PET-OMAD-S (machine-learned potential) predicts that tetragonal Ba3Sc2S6 [#139] has an average volume per atom of 26.8 Å³/atom.
SevenNet-0 (machine-learned potential) predicts that tetragonal CdPd6Au [#123] has an average volume per atom of 16.4 Å³/atom.
DFT-PBEsol gives rhombohedral Co3PtNi3 [#160] (under uniaxial strain of -2% in the [0001] direction) an average volume per atom of 11.2 Å³/atom.
DFT (LDA) predicts that Eu4Ag3InAs4 [P-6m2] (at 1 GPa) has an average volume per atom of 21.7 Å³/atom.
MACE-MPA-0 (machine-learned potential) gives orthorhombic CaCeCuO4 [#39] an average volume per atom of 13.0 Å³/atom.
PET-OMAD-S (machine-learned potential) predicts that HfPb5C3Ge3 [P3m1] has an average volume per atom of 22.4 Å³/atom.
DFT-PBEsol gives Hf2ZrNbO8 [Pmm2] (+2% biaxial strain in the (001) plane) an average volume per atom of 11.1 Å³/atom.
DFT-r2SCAN gives wurtzite gallium(III) antimonide an average volume per atom of 28.8 Å³/atom.